Computed values

When the (001) surface of Ba2CoN2 (space group I4/mmm) (6.3 Å film) is calculated with SevenNet-0 (machine-learned potential), the surface energy is 0.19 J/m2.
We ran DFT (PBEsol) on the AgCuGeSe3(010) surface (space group Cc) (6.0 Å slab) and found that its surface energy is 0.33 J/m2.
We ran r²SCAN+D3(BJ)-ATM on the Sc5CuZn4(101) surface (space group P4/mmm) (9.6 Å slab) (remark: doubtful: it includes the strain energy of another functional's geometry) and found that its surface energy is 1.85 J/m2.
When the (010) surface of Mg2RhNiSb2 (space group Ibam) (18.6 Å film) is calculated with HSE06 hybrid DFT (remark: doubtful: it includes the strain energy of another functional's geometry), the surface energy is 0.66 J/m2.
When the SrZnSn2(010) surface (space group P2_1/m) (11.3 Å slab) is calculated with r²SCAN+SOC (remark: doubtful: it includes the strain energy of another functional's geometry), the surface energy is 0.60 J/m2.
We ran MACE-MPA-0 (machine-learned potential) on the CaNbBi2O8(010) surface (space group Cmmm) (3.6 Å slab) and found that its surface energy is 0.92 J/m2.
When the Sr3PdCu(010) surface (space group P2_1/m) (8.3 Å slab) is calculated with r2SCAN meta-GGA, the surface energy is 0.66 J/m2.
We ran PET-MAD-S 1.6 (machine-learned potential) on the ScIrGa(100) surface (space group Pnma) (6.3 Å slab) and found that its surface energy is 1.67 J/m2.
When the Y2PdGa2(010) surface (space group C2/m) (4.3 Å slab) is calculated with HSE06 hybrid DFT (remark: doubtful: it includes the strain energy of another functional's geometry), the surface energy is 1.41 J/m2.
When the (11-20) surface of Hf3ZrBi2P2 (space group P3m1) (7.6 Å film) is calculated with r2SCAN meta-GGA, the surface energy is 1.49 J/m2.
When the CsCl2(110) surface (space group I4/mmm) (10.0 Å slab) is calculated with DFT (PBEsol), the surface energy is 0.09 J/m2.
When the NbSn2(101) surface (space group I4/mcm) (8.6 Å slab) is calculated with r2SCAN meta-GGA, the surface energy is 1.00 J/m2.
We ran r2SCAN meta-GGA on the Mg4Au3Cu(11-20) surface (space group R-3m) (9.1 Å slab) and found that its surface energy is 0.95 J/m2.
When the Ca2Pd2Ga(100) surface (space group C2/c) (14.3 Å slab) is calculated with HSE06 hybrid DFT (remark: doubtful: it includes the strain energy of another functional's geometry), the surface energy is 0.90 J/m2.
We ran DFT (PBEsol) on the MoPAs(110) surface (space group C2/m) (5.9 Å slab) and found that its surface energy is 1.50 J/m2.
We ran HSE06 hybrid DFT on the (110) surface of HfMoO4 (space group I41/amd) (3.5 Å film) and found that its surface energy is 1.09 J/m2.